| Crystal | Space group | Method | Holes' distance to the next band at their edge [eV] |
|---|---|---|---|
| PrBi$_2$O$_4$Cl | P4/mmm | r2SCAN | 0.56 |
| scandium phosphide ScP$_5$ | P2$_1$/m | r2SCAN | 0.02 |